Computed values

- YAl3O6 (C2/c), (100) surface, 9.6 Å film: hybrid DFT (HSE06) specific surface energy 2.00 J m⁻²
- PtPd2Au (R-3m), (10-10) surface, thickness t = 8.0 Å: optB88-vdW (remark: doubtful: it includes the strain energy of another functional's geometry) specific surface energy 1.67 J m⁻²
- K2NiF6 (Fm-3m), (110) surface, thickness t = 11.4 Å: r2SCAN+rVV10 specific surface energy 0.34 J m⁻²
- Ba2PtAs2 (C2/m), (010) surface, 4.3 Å film: WC (remark: doubtful: it includes the strain energy of another functional's geometry) specific surface energy 0.81 J m⁻²
- Ba5SnS6 (C2/m), (010) surface, thickness t = 6.6 Å: hybrid DFT (HSE06) specific surface energy 0.72 J m⁻²
- CaV3O8 (C2/m), (110) surface, thickness t = 4.7 Å: DFT-PBEsol specific surface energy 0.43 J m⁻²
- TaNb9 (P4/mmm), (110) surface, thickness t = 4.6 Å: DFT (r2SCAN) specific surface energy 2.26 J m⁻²
- YSc2InN4 (Imma), (110) surface, thickness t = 11.5 Å: mBEEF (remark: doubtful: it includes the strain energy of another functional's geometry) specific surface energy 0.99 J m⁻²
- TiTaAl (P63/mmc), (10-10) surface, thickness t = 3.9 Å: SCAN+rVV10 (remark: doubtful: it includes the strain energy of another functional's geometry) specific surface energy 2.62 J m⁻²
- CaCuP2 (Cmcm), (001) surface, thickness t = 12.8 Å: DFT-PBEsol (remark: doubtful: the cells may differ in a second way, such as a distortion that only some of them made, so their differences needn't come from the stated change) specific surface energy 0.54 J m⁻²
- La2WN4 (Fddd), (010) surface, thickness t = 5.3 Å: hybrid DFT (HSE06) specific surface energy 1.13 J m⁻²
- Mg2ZnTe3 (Cc), (010) surface, thickness t = 20.1 Å: DFT-PBEsol specific surface energy 0.34 J m⁻²
- Ti2Ge (P63/mmc), (10-10) surface, thickness t = 11.6 Å: hybrid DFT (HSE06) (remark: doubtful: it includes the strain energy of another functional's geometry) specific surface energy 2.26 J m⁻²
- HfMn2P2 (I4/mmm), (100) surface, thickness t = 7.6 Å: DFT-PBEsol specific surface energy 2.66 J m⁻²
- SrMg2Bi2 (C2/m), (110) surface, thickness t = 9.0 Å: WC (remark: doubtful: it includes the strain energy of another functional's geometry) specific surface energy 0.45 J m⁻²
- CuInS2 (Pna21), (010) surface, 11.6 Å film: DFT (LDA) (remark: doubtful: it includes the strain energy of another functional's geometry) specific surface energy 0.63 J m⁻²